| compound | case | functional | remark | result |
|---|---|---|---|---|
| V_O defect in the interface region of a-HfO2 on a-InGaZn4O7 | 1.8 Å into the amorphous InGaZn4O7 from interface 1, total charge +1, reaction: H in the O vacancy → the vacancy + H on a nearby anion | r²SCAN | one path at one site in one model; the products have a lower arrangement; not checked against measurements | activation energy for the reverse reaction, Ea,r 0.81 eV; reaction energy, ΔE 0.42 eV |
| TS for the abstraction AlCl3 + SiCl3 → AlCl2 + SiCl4 in the gas phase | doublet reaction channel | ωB97X-D3(BJ) | - | interatomic distance R(Al-Cl) of the cleaving bond 2.52 Å; Mayer bond index of the breaking Al···Cl bond 0.38; Si-Cl distance (forming bond) 2.09 Å; Mayer bond order of the developing silicon–chlorine bond 1.00 |